hcp Ru, Zr_Ru center
functional: RPBE
remark: the same calculation in PBEsol missed its lab check
algebraically smallest eigenvalue of Pij, the elastic dipole tensor (positive if the crystal expands): 11.9 eV
intermediate principal elastic dipole component (sign convention: positive = expansive): 11.9 eV
P1 (elastic dipole principal values ordered P1 ≥ P2 ≥ P3, positive for dilatation of the crystal): 15.7 eV

layered hexagonal polymorph of Al0.75Sc0.25N (kept unbuckled) containing 8.33% hafnium in its cation sublattice and 8.33% carbon in its anion sublattice, zero pressure, one Al32Sc12Hf4C4N44 SQS
functional: GGA-PBEsol
remark: not checked against measurements
energy relative to the wurtzite-type (B4) structure: 63.0 meV per formula unit

180° domain wall on the (100) plane of Pca2_1 ZrO2, tetragonal pattern unchanged across the wall, polar layers staggered by half a cell, nonpolar axes a and b strained by 0% and -3%, respectively
functional: HSE06 on r2SCAN+rVV10 geometries
remark: not checked against measurements
computed energy band gap (of a single domain, on the supercell's k-mesh): 5.4 eV
computed energy band gap (with the walls, on the supercell's k-mesh): 5.4 eV
ΔE_VBM relative to a single domain: 0.04 eV
conduction band edge energy referenced to the single-domain conduction band edge: 0.04 eV

gas-phase dissociation Sn(iPr)(NMe2)3⁻ → Sn(iPr)(NMe2)2 + NMe2⁻
functional: ωB97M-V//ωB97X-D3(BJ)
remark: not checked against measurements
ΔE_diss(0 K): 2.09 eV

tetragonal (P42/nmc) HfO2, clamped to the polar phase's (101) plane at 0% biaxial strain, in its own lowest orientation
functional: LDA
remark: not checked against measurements
⟨ε∞⟩: 5.22

polar orthorhombic (Pca21) ZrO2 with Ga on 6.25% of the cation sites and Ta on 6.25% of the cation sites, stress-free, one quasi-random Zr28Ga2Ta2O64 cell, uniform polarization reversal through the tetragonal structure
functional: LDA
remark: the same calculation in r2SCAN+rVV10 missed its lab check; real films switch at far lower fields
ideal coercive field from the steepest point of the switching energy profile, forward: 7.2 MV/cm
intrinsic coercive field from the maximum slope of the switching path, backward: 8.0 MV/cm

strontium-doped Hf0.25Zr0.75O2 in the polar Pca2_1 phase, Sr on 3.12% of cation sites with compensating V_O on 1.56% of O sites, σ = 0, Zr24Hf7SrO63 SQS (one configuration), monodomain, direction 1 = longest axis, direction 3 = +P defined from the fluorite structure
functional: LDA
remark: not checked against measurements
C44: 85 GPa
C55: 86 GPa
C66: 119 GPa

V adatom on the Si-terminated C40 VSi2(10-11) surface, terminating atoms displaced, lowest energy found at the periodicity of the truncated bulk
functional: GGA-PBEsol
remark: not checked against measurements; its lowest form is V on Si's site plus Si adatom; uses lower magnetic states in which it wasn't relaxed; this form of the face wouldn't be stable in equilibrium
effective formation energy for the stoichiometric composition of the bulk at 300 °C, relative to that bulk: 1.11 eV

an isolated pair of neutral Sc and Pt atoms, lowest electronic state found, the interaction energy over the bare nuclei's repulsion
functional: scalar-relativistic r2SCAN
remark: not checked against measurements
screening function Φ(R = 0.3 Å): 0.118
screening function Φ(R = 0.35 Å): 0.0920
screening function Φ(R = 0.4 Å): 0.0722
screening function Φ(R = 0.45 Å): 0.0571
screening function Φ(R = 0.5 Å): 0.0458
screening function Φ(R = 0.6 Å): 0.0305

wurtzite AlN co-doped with Mg (8.33% of cation sites) and Zr (8.33% of cation sites), (0001) thin film under +2% biaxial strain, one quasirandom Al40Mg4Zr4N48 supercell
functional: r²SCAN
remark: not checked against measurements
c-axis longitudinal speed of sound under open-circuit conditions: 9.41 km/s

clean (100)-oriented TiN surface, bis(tert-butylimido)bis(dimethylamido)molybdenum adsorbed on a full inhibitor layer of trimethoxy(propyl)silane (bound by Si(nPr)(OMe)3 → SiC5H13O2* + CH3O*; 1.7 per nm²), A = 1.78 nm², P = 10 Pa
functional: transition-state theory on optB88-vdW//r2SCAN+rVV10
remark: not checked against measurements; its electronic state is in doubt; with estimated vibrations
log10 of the equilibrium fractional coverage by the intact molecule at 250 °C, ignoring reactions: -7.5

clean germanium (001) surface with a 2×1 reconstruction, reaction AsH2C(CH3)3(g) → AsHC(CH3)3* + H* (dissociative adsorption) at the two atoms of one dimer (bare Ge and bare Ge), 2.56 nm² supercell
functional: r2SCAN+rVV10
remark: this method missed its lab check on barriers
transition-state energy relative to the adsorbed state: 0.69 eV
transition state energy with respect to the isolated reactants: -0.60 eV
reverse barrier: 1.33 eV

zinc-blende GaP (F-43m, No. 216), V_Ga-V_P pair, charge -1, spin 1/2, about Cs symmetry, nucleus: Ga with 4 P at 2.36 to 2.38 Å, 3.71 Å from the atom with the most spin, mean of 2 alike
functional: PBEsol on HSE06 geometries
remark: this charge is never the stable one; the isotropic part lacks core polarization
A_iso(⁶⁹Ga): 26.4 MHz
Ga-69 dipolar hyperfine constant A_dip (A∥ = A_iso + 2A_dip): 2.06 MHz

H atom transfer from adsorbed HCHO to the Si-terminated TaSi2(10-12) surface, leaving HCO*
functional: rev-vdW-DF2
remark: the surface itself rearranges
C-H bond length in the transition state (breaking bond): 1.66 angstrom
ν_imag of the transition state (magnitude, slab frozen): 896 cm^-1
Bader charge on the adsorbate in the transition state (net): -1.49 e
zero-point vibrational energy correction to the forward reaction barrier: -0.17 eV

YPb2 (Cmcm, No. 63), r2SCAN cell and atomic positions, with b > a > c
functional: LAK + Boltzmann transport with a constant mean free path
remark: the same calculation in r2SCAN missed its lab check; a component's sign depends on the scattering that is assumed
ordinary Hall effect (OHE) coefficient in a weak a-axis magnetic field at 295 K (negative for electrons): -0.289 ×10⁻¹⁰ m³/C
weak-field ordinary Hall coefficient at 295 K with the magnetic field along the b axis: -0.719 ×10⁻¹⁰ m³/C
low-field ordinary Hall coeff. (295 K, B ∥ c, n-type negative): 0.112 ×10⁻¹⁰ m³/C
directionally averaged low-field Hall coefficient R0 at T = 295 K: -0.299 ×10⁻¹⁰ m³/C

gas-phase dissociation SbH2(OiPr)⁻ → SbH2 + OiPr⁻
functional: ωB97M-V//ωB97X-D3(BJ)
remark: not checked against measurements
ΔE_diss(0 K): 1.11 eV

zinc-blende GaSb (F-43m), S on Sb's site
functional: r2SCAN+rVV10
net atomic charge of S from Bader analysis, defect charge state +1: -0.92 e
net atomic charge of S from Bader analysis, defect charge state 0: -0.91 e

dipolar dissociation (DD) channel e⁻ + ZrF(OH) → F⁻ + [Zr(OH)]⁺ + e⁻ (gas phase)
functional: ωB97M-V//ωB97X-D3(BJ)
remark: not checked against measurements; a ground state's spin is unsure
thermochemical threshold at 0 K: 9.45 eV

octafluorocyclobutane adsorbed on Si0.5Ge0.5(100), with OH on each dimer's Si and H on its Ge, on alternate sides of the row, adsorbed without dissociation, 0.82/nm²
functional: r2SCAN+rVV10
remark: one random arrangement of the alloy
net QTAIM charge of the adsorbate: -0.05 e
change in vacuum level on adsorption: 0.14 eV

MgPt5P (P4/mmm), r2SCAN structure
functional: r2SCAN with spin–orbit coupling
ballistic conductance per unit area across the (001) plane: 0.408 ×10¹⁵ S/m²
ballistic conductance per unit area across the (100) plane: 0.457 ×10¹⁵ S/m²
ballistic conductance per unit area across the (110) plane: 0.469 ×10¹⁵ S/m²
ballistic conductance per unit area across the (101) plane: 0.454 ×10¹⁵ S/m²
ballistic conductance per unit area across the (111) plane: 0.466 ×10¹⁵ S/m²

otherwise hydrogen-covered silicon (001)-(2×1) surface, reaction SiCl3* + H* → SiCl2* + HCl(g) (elimination from an adsorbed fragment; the group's Cl leaves with the other site's H, and its Si atom bonds to that site) at the two atoms of one dimer (Si-SiCl3 and Si-H), 2.36 nm² supercell
functional: ωB97M-V//r2SCAN+rVV10
remark: not checked against measurements
forward activation energy: 3.32 eV
reverse activation energy from the adsorbed products: 0.99 eV

2H-AlN, N_Al center, charge -2, spin 1, about Cs symmetry, nucleus: Al with 4 N at 1.88 to 1.90 Å, 5.41 Å from the atom with the most spin, mean of 2 alike
functional: r2SCAN on HSE06 geometries
remark: rough, as it's sensitive to the k-mesh; the isotropic part lacks core polarization
isotropic hyperfine parameter a for ²⁷Al: 3.80 MHz
²⁷Al anisotropic hyperfine constant b (A∥ = a + 2b): 0.22 MHz

a-In–Ga–Zn–O with cation ratio In:Ga:Zn = 2:1:1, In atom (with a share of the trapped electrons; neighbours O at 2.17, 2.21, 2.25 and 2.26 Å; nearest metal Ga at 2.75 Å; 1.69 Å from the defect) at an O vacancy (charge 0; the missing O was bonded to 1 In, 1 Ga and 1 Zn; nearest metals Ga at 1.5 Å, In at 1.7 Å, Zn at 2.0 Å, Ga at 3.1 Å and Zn at 3.5 Å)
functional: HSE06 ΔSCF on r2SCAN geometries
remark: not checked against measurements; a learned potential made the glass
In 3d core-level shift (CLS) from the mean In binding energy in the pristine film: 0.05 eV

(22-45) twinning boundary in the WC-type phase of MoP
functional: LAK + Landauer transport
remark: the same calculation in r2SCAN missed its lab check on pure metals' clean boundaries
RA: 2.00 fΩ m²
average reflection probability R: 58.2 %
Landauer conductance per unit cross-sectional area: 0.2907 ×10¹⁵ S/m²